We ran ωB97M-V without VV10//ωB97X-D3(BJ) on gaseous LaCl (name: lanthanum monochloride) (remark: not checked against measurements; a ground state's spin is unsure; spin-contaminated) and found that its mean electronic polarisability at zero frequency is 26.9 Å^3.

When gaseous BH3 (name: borane) is calculated with ωB97M-V without VV10//ωB97X-D3(BJ) (remark: not checked against measurements), the mean electronic polarisability at zero frequency is 2.60 Å^3.

When gaseous CrOBr (name: bromooxochromium) is calculated with ωB97M-V without VV10//ωB97X-D3(BJ) (remark: not checked against measurements), the mean electronic polarisability at zero frequency is 8.76 Å^3.

We ran ωB97M-V without VV10//ωB97X-D3(BJ) on gaseous NiBr2 (name: nickel dibromide) (remark: not checked against measurements) and found that its mean electronic polarisability at zero frequency is 10.9 Å^3.